[r2SCAN+rVV10] LaPtSb in F-43m: convex hull distance ΔE_hull = 55 meV/atom, cohesive energy = 5.65 eV atom⁻¹, ρ = 9.59 g/cm3, E_form (SOC) = -1.247 eV atom⁻¹
[r²SCAN] Sr2AuSn3 in Cm: 400–700 nm absorption cross section per volume of a sphere in water in the small-particle limit = 14 μm²/μm³, 700–1350 nm absorption cross section per volume of a sphere in water in the small-particle limit = 5.2 μm²/μm³